near-interfacial V_O defect containing 2 added H atoms, a-La2O3 on a-SiO2, 6.0 Å deep in a-SiO2, measured from interface 1; r²SCAN (remark: one site in one model; one charge is only metastable; the same calculation in HSE06 missed its lab check); defect level (+1/0) above EV of a-La2O3 -1.64 eV